| formula | space group | system | functional | remark | result |
|---|---|---|---|---|---|
| alpha-quartz SiO2 | P3221, no. 154 | Li in an interstitial position (Li_i), charge 0, spin 1/2, about C1 symmetry, nucleus: O with 2 Si at 1.61 to 1.63 Å, 3.29 Å from the atom with the most spin | PBEsol on HSE06 geometries | this charge is never the stable one; its structure isn't quite that of the measured centre | ¹⁷O Fermi contact term -19.4 MHz; uniaxial hyperfine constant b of the oxygen-17 nucleus (A∥ = a + 2b) -1.95 MHz; ¹⁷O quadrupole coupling constant -5.25 MHz; integrated spin magnetization in the atom's Voronoi volume 0.028 electrons |
| wurtzite ZnO | P63mc, no. 186 | O self-interstitial (O_i), charge +1, spin 1/2, about C1 symmetry, nucleus: O with 4 Zn at 1.93 to 1.98 Å, 2.86 Å from the atom with the most spin | HSE | - | ¹⁷O Fermi contact term -5.44 MHz; uniaxial hyperfine constant b of the oxygen-17 nucleus (A∥ = a + 2b) -3.56 MHz; ¹⁷O quadrupole coupling constant -0.95 MHz; asymmetry parameter η 0.30; integrated spin magnetization in the atom's Voronoi volume 0.019 electrons; local s-channel spin population (PAW-sphere projection) 0.001 electrons |